Simulation summary

At the BEEF-vdW level, Li6AsSb (P-6m2) shows a calculated E_gap of 0.54 eV.
At the HSE level, CsK2Au3C6 (C2/m) shows a calculated E_gap of 3.05 eV.
At the r²SCAN level, BaZn2Si2O7 (Cmcm) (+3% shear deformation between [100] and [001]) shows a direction-averaged hole mass mh (harmonic mean) of 2.610 m_e, a median ħω of optical transitions of 11.96 eV, a strain-induced change in total energy of 2.098 meV/atom and a σ_shear of 1.612 GPa.
According to BEEF-vdW, PbMnWO6 (P312) has an atomic volume of 14.0 Å^3/atom.